Calculated properties

1. ordered HfGa<sub>0.5</sub>Al<sub>0.5</sub> (space group P2<sub>1</sub>/c): r2SCAN meta-GGA current spin polarization (I<sub>maj</sub> − I<sub>min</sub>)/(I<sub>maj</sub> + I<sub>min</sub>) 0.00 %, ω<sub>p</sub>,min over all directions 2.23 eV, maximum directional plasma frequency ω<sub>p</sub>,max 2.94 eV, resistivity × mean free path (ρλ) 25.5 10⁻¹⁶ Ω m², ρ<sub>0λ</sub> along the optimal transport axis 21.9 10⁻¹⁶ Ω m², ρλ along the worst axis 36.3 10⁻¹⁶ Ω m²
2. ReRu2Ir (space group Cmcm): r2SCAN meta-GGA current spin polarization (I<sub>maj</sub> − I<sub>min</sub>)/(I<sub>maj</sub> + I<sub>min</sub>) 0.00 %, ω<sub>p</sub>,min over all directions 4.80 eV, maximum directional plasma frequency ω<sub>p</sub>,max 5.91 eV, resistivity × mean free path (ρλ) 9.7 10⁻¹⁶ Ω m², ρ<sub>0λ</sub> along the optimal transport axis 8.7 10⁻¹⁶ Ω m², ρλ along the worst axis 13.0 10⁻¹⁶ Ω m²
3. TmLu<sub>3</sub>Al<sub>8</sub> (space group Pmmm): r2SCAN meta-GGA current spin polarization (I<sub>maj</sub> − I<sub>min</sub>)/(I<sub>maj</sub> + I<sub>min</sub>) 0.00 %, ω<sub>p</sub>,min over all directions 4.15 eV, maximum directional plasma frequency ω<sub>p</sub>,max 6.07 eV, resistivity × mean free path (ρλ) 16.4 10⁻¹⁶ Ω m², ρ<sub>0λ</sub> along the optimal transport axis 11.2 10⁻¹⁶ Ω m², ρλ along the worst axis 21.8 10⁻¹⁶ Ω m²
4. B2 rhodium aluminide: r2SCAN meta-GGA current spin polarization (I<sub>maj</sub> − I<sub>min</sub>)/(I<sub>maj</sub> + I<sub>min</sub>) 0.00 %, ω<sub>p</sub>,min over all directions 4.98 eV, maximum directional plasma frequency ω<sub>p</sub>,max 4.98 eV, resistivity × mean free path (ρλ) 17.3 10⁻¹⁶ Ω m², ρ<sub>0λ</sub> along the optimal transport axis 17.3 10⁻¹⁶ Ω m², ρλ along the worst axis 17.3 10⁻¹⁶ Ω m²
5. Ni<sub>9</sub>Si (space group P-1): r2SCAN meta-GGA current spin polarization (I<sub>maj</sub> − I<sub>min</sub>)/(I<sub>maj</sub> + I<sub>min</sub>) 61 %, ω<sub>p</sub>,min over all directions 4.38 eV, maximum directional plasma frequency ω<sub>p</sub>,max 4.89 eV, resistivity × mean free path (ρλ) 8.7 10⁻¹⁶ Ω m², ρ<sub>0λ</sub> along the optimal transport axis 7.6 10⁻¹⁶ Ω m², ρλ along the worst axis 10.1 10⁻¹⁶ Ω m²
6. Ti2FeCo5 (space group P4/mmm): r2SCAN meta-GGA current spin polarization (I<sub>maj</sub> − I<sub>min</sub>)/(I<sub>maj</sub> + I<sub>min</sub>) 57 %, ω<sub>p</sub>,min over all directions 2.66 eV, maximum directional plasma frequency ω<sub>p</sub>,max 4.36 eV, resistivity × mean free path (ρλ) 12.7 10⁻¹⁶ Ω m², ρ<sub>0λ</sub> along the optimal transport axis 10.2 10⁻¹⁶ Ω m², ρλ along the worst axis 24.1 10⁻¹⁶ Ω m²
7. iron monoaluminide (space group P4/mmm): r2SCAN meta-GGA current spin polarization (I<sub>maj</sub> − I<sub>min</sub>)/(I<sub>maj</sub> + I<sub>min</sub>) 0.00 %, ω<sub>p</sub>,min over all directions 4.58 eV, maximum directional plasma frequency ω<sub>p</sub>,max 5.01 eV, resistivity × mean free path (ρλ) 10.5 10⁻¹⁶ Ω m², ρ<sub>0λ</sub> along the optimal transport axis 9.4 10⁻¹⁶ Ω m², ρλ along the worst axis 11.1 10⁻¹⁶ Ω m²
8. Fe<sub>3</sub>Ir<sub>5</sub> (space group Cmmm): r2SCAN meta-GGA current spin polarization (I<sub>maj</sub> − I<sub>min</sub>)/(I<sub>maj</sub> + I<sub>min</sub>) 0.00 %, ω<sub>p</sub>,min over all directions 3.08 eV, maximum directional plasma frequency ω<sub>p</sub>,max 3.35 eV, resistivity × mean free path (ρλ) 13.9 10⁻¹⁶ Ω m², ρ<sub>0λ</sub> along the optimal transport axis 13.3 10⁻¹⁶ Ω m², ρλ along the worst axis 14.9 10⁻¹⁶ Ω m²
9. YCuAl (space group P-62m): r2SCAN meta-GGA current spin polarization (I<sub>maj</sub> − I<sub>min</sub>)/(I<sub>maj</sub> + I<sub>min</sub>) 0.00 %, ω<sub>p</sub>,min over all directions 3.51 eV, maximum directional plasma frequency ω<sub>p</sub>,max 4.39 eV, resistivity × mean free path (ρλ) 14.9 10⁻¹⁶ Ω m², ρ<sub>0λ</sub> along the optimal transport axis 11.7 10⁻¹⁶ Ω m², ρλ along the worst axis 17.3 10⁻¹⁶ Ω m²
10. Zr<sub>2</sub>Ta<sub>4</sub>Ni<sub>6</sub>Al (space group R-3m): r2SCAN meta-GGA current spin polarization (I<sub>maj</sub> − I<sub>min</sub>)/(I<sub>maj</sub> + I<sub>min</sub>) 0.00 %, ω<sub>p</sub>,min over all directions 2.36 eV, maximum directional plasma frequency ω<sub>p</sub>,max 3.01 eV, resistivity × mean free path (ρλ) 15.8 10⁻¹⁶ Ω m², ρ<sub>0λ</sub> along the optimal transport axis 14.1 10⁻¹⁶ Ω m², ρλ along the worst axis 20.6 10⁻¹⁶ Ω m²
11. Nb2FeAl3 (space group Cmcm): r2SCAN meta-GGA current spin polarization (I<sub>maj</sub> − I<sub>min</sub>)/(I<sub>maj</sub> + I<sub>min</sub>) 14 %, ω<sub>p</sub>,min over all directions 2.51 eV, maximum directional plasma frequency ω<sub>p</sub>,max 2.95 eV, resistivity × mean free path (ρλ) 20.9 10⁻¹⁶ Ω m², ρ<sub>0λ</sub> along the optimal transport axis 18.3 10⁻¹⁶ Ω m², ρλ along the worst axis 25.1 10⁻¹⁶ Ω m²
12. HfNi (space group Pnma): r2SCAN meta-GGA current spin polarization (I<sub>maj</sub> − I<sub>min</sub>)/(I<sub>maj</sub> + I<sub>min</sub>) 0.00 %, ω<sub>p</sub>,min over all directions 3.11 eV, maximum directional plasma frequency ω<sub>p</sub>,max 3.59 eV, resistivity × mean free path (ρλ) 16.3 10⁻¹⁶ Ω m², ρ<sub>0λ</sub> along the optimal transport axis 13.9 10⁻¹⁶ Ω m², ρλ along the worst axis 19.4 10⁻¹⁶ Ω m²
13. LaNi<sub>2</sub>Al<sub>3</sub> (space group Cmcm): r2SCAN meta-GGA current spin polarization (I<sub>maj</sub> − I<sub>min</sub>)/(I<sub>maj</sub> + I<sub>min</sub>) 0.00 %, ω<sub>p</sub>,min over all directions 2.89 eV, maximum directional plasma frequency ω<sub>p</sub>,max 3.76 eV, resistivity × mean free path (ρλ) 20.7 10⁻¹⁶ Ω m², ρ<sub>0λ</sub> along the optimal transport axis 15.9 10⁻¹⁶ Ω m², ρλ along the worst axis 25.0 10⁻¹⁶ Ω m²
14. HfFeAl (space group Imma): r2SCAN meta-GGA current spin polarization (I<sub>maj</sub> − I<sub>min</sub>)/(I<sub>maj</sub> + I<sub>min</sub>) 16 %, ω<sub>p</sub>,min over all directions 3.05 eV, maximum directional plasma frequency ω<sub>p</sub>,max 4.41 eV, resistivity × mean free path (ρλ) 14.3 10⁻¹⁶ Ω m², ρ<sub>0λ</sub> along the optimal transport axis 11.4 10⁻¹⁶ Ω m², ρλ along the worst axis 22.1 10⁻¹⁶ Ω m²
15. MnFe<sub>3</sub>Co<sub>4</sub> (space group R-3m): r2SCAN meta-GGA current spin polarization (I<sub>maj</sub> − I<sub>min</sub>)/(I<sub>maj</sub> + I<sub>min</sub>) 93 %, ω<sub>p</sub>,min over all directions 5.07 eV, maximum directional plasma frequency ω<sub>p</sub>,max 5.46 eV, resistivity × mean free path (ρλ) 16.3 10⁻¹⁶ Ω m², ρ<sub>0λ</sub> along the optimal transport axis 15.1 10⁻¹⁶ Ω m², ρλ along the worst axis 17.0 10⁻¹⁶ Ω m²
16. LaNi<sub>2</sub>Si<sub>2</sub> (space group I4/mmm): r2SCAN meta-GGA current spin polarization (I<sub>maj</sub> − I<sub>min</sub>)/(I<sub>maj</sub> + I<sub>min</sub>) 0.00 %, ω<sub>p</sub>,min over all directions 4.32 eV, maximum directional plasma frequency ω<sub>p</sub>,max 5.16 eV, resistivity × mean free path (ρλ) 11.5 10⁻¹⁶ Ω m², ρ<sub>0λ</sub> along the optimal transport axis 10.1 10⁻¹⁶ Ω m², ρλ along the worst axis 12.3 10⁻¹⁶ Ω m²